- gaseous Hf(NMe2)3(OAc), name: (acetato)tris(dimethylamido)hafnium: ωB97M-V without VV10//ωB97X-D3(BJ) (remark: not checked against measurements) isotropic static electronic polarizability 26.1 Å^3
- gaseous Co(vtms)(CO)2(NO), name: dicarbonyl(nitrosyl)(vinyltrimethylsilane)cobalt: ωB97M-V without VV10//ωB97X-D3(BJ) (remark: not checked against measurements; spin-contaminated) isotropic static electronic polarizability 23.9 Å^3